Simulation summary

| Formula | Space group | Case | Method | Remark | Electron affinity [eV] |
|---|---|---|---|---|---|
| SnGe | R-3m | (11-20) surface, 6.6 Å film, hydrogen-capped | PBE | - | 4.0 |
| silver nitrite | Imm2 | sheet, layer number N = 1 | optB88-vdW | - | 5.4 |
| stannous fluoride (001) surface | P4₁2₁2 | film thickness 6.4 Å | PBE | - | 2.8 |
| Sr₂OS (112̄0) surface | R3̄m | film thickness 3.9 Å | PBEsol | - | 1.9 |
| AsSbSe₂Te | R3m | sheet, 3L | LDA | doubtful | 5.1 |
| Sn₃Se₂Te (112̄0) surface | P3̄m1 | film thickness 4.4 Å | PBE | - | 3.6 |
| tetragonal InTe | I4/mcm | (100) surface, 12.9 Å film | r2SCAN | - | 4.6 |
| CuPt-type In₀.₅Ga₀.₅As (112̄0) surface | - | film thickness 10.4 Å | r2SCAN | - | 4.0 |
| AlGa₅Se₆ | - | sheet | LAK | doubtful | 3.3 |
| CdAl₂SnSb₄ (010) surface | Cm | film thickness 11.2 Å | vdW-DF | - | 4.2 |
| In4Ga2Se5S | Cm | sheet, 2 layers | LDA | doubtful | 4.7 |
| Ga₂AlP₂As (112̄0) surface | P3m1 | film thickness 7.9 Å | HSE06@PBE | - | 3.9 |